DFT results

Crystal; Case; Functional; Shortest tantalum-copper distance [Å]; Bader charge of the Ta solute [e]; Segregation-induced normal expansion of the grain boundary, relative to the undecorated boundary [Å]
fcc Cu Σ3(112)[11̄0] symmetric tilt GB with Ta solute; substituted for Cu, areal solute concentration 3.19 atoms/nm²; r2SCAN meta-GGA; 2.53; 1.16; 0.13